We ran r2SCAN on vacancy-mediated migration of La in molybdenum in Im-3m, no. 229 (on the Mo sublattice, in a pair with one Mo vacancy) and found that its net Bader charge of the La atom in the transition state is 0.56 e, its transition-state lanthanum magnetic moment is 0 μ_B, its V_rel (saddle point) is 4.0 Å3 and its minimum La-Mo distance at the transition state is 2.75 Å.
We ran r2SCAN on Ti-site La in titanium monosilicide in Pnma, no. 62 and found that its QTAIM atomic charge q(La) is 0.97 e, its local magnetic moment on La is 0 μ_B, its relaxation volume is 21.7 Å3, its shortest La-Si interatomic distance is 2.73 Å and its shortest La-Ti interatomic distance is 3.22 Å.